Simulation summary

| Crystal | Symmetry | Case | Theory | Result |
|---|---|---|---|---|
| theta-Al2O3 | C2/m | N on O's site next to N on O's site | r2SCAN | metastable (2+/1+) level relative to the valence band maximum 1.02 eV; metastable (1+/0) level relative to the valence band maximum 0.30 eV; metastable (0/1−) level relative to the valence band maximum 3.45 eV; metastable (1−/2−) level relative to the valence band maximum 2.67 eV |
| marcasite-type iron diphosphide | Pnnm, #58 | substitutional N on the P site | r²SCAN with HSE06 band edges | photoluminescence linewidth at room temperature for recombination of a conduction-band electron with the defect in charge state +1 0.28 eV |
| antimony arsenide | R3m, #160 | - | r²SCAN+rVV10 | formation energy from the elements -0.01 eV/atom |
| gallium(III) nitride | - | Fe–Ca defect pair (Fe_Ga–Ca_Ga) | HSE06 | (1+/0) level relative to the valence band maximum 0.08 eV; (1+/0) level's depth below the conduction band minimum 3.11 eV; (0/1−) level relative to the valence band maximum 0.76 eV; (0/1−) level's depth below the conduction band minimum 2.44 eV |